Compound; Symmetry; System; Functional; Remark; Result
Rb2KAsF6; Fm-3m; -; MS2; doubtful; average electron effective mass 1.29 m0
ordered Ba0.5Sr0.5CuO2; Amm2; ε_[100] = +0.8%, uniaxial; PBE; -; "lattice parameter a 4.092 Å; lattice parameter b 3.836 Å; c-axis length 16.42 Å; ρ 5.360 g cm⁻³; mean NN distance 2.073 Å; shortest Cu nearest-neighbour distance 1.877 Å"
GaAlO3; P2_1; ε_[100] = +0.75%, uniaxial; PBE; -; average electron effective mass 0.41 m0
Ge3SiO8; P2/m; at 10 GPa; PBE0@PBE; -; computed smallest direct gap 5.515 eV